Simulation summary

formula  space group  system  method  remark  result
MoSTe  P-3m1, No. 164  sheet, 1 layer  HSE06  doubtful  E_vac − E_CBM 3.15 eV
SnCuAu₂  P4mm, No. 99  (110) surface plane, 10.1 Å film  PBEsol  -  mean distance to the closest neighbouring atom 2.704 Å; slab thickness between the outermost nuclei 7.808 Å; separation of the closest pair of atoms 2.660 Å